DFT results

1. hydroxylated α-cristobalite SiO2(101) (single silanols, 4.9 OH/nm²), band of the O-H stretch of weakly hydrogen-bonded OH bonded to Si (3 modes per cell) at the reacting site after the step O-MoCl4* + BEt3 → O-MoEtCl3* + BEt2Cl (earlier: MoCl5 binds at O-H and loses Cl as HCl), 1.6 nm² supercell: PBEsol (remark: not checked against measurements; the product may have lower forms) IR intensity per cell with the field normal to the surface 270 km/mol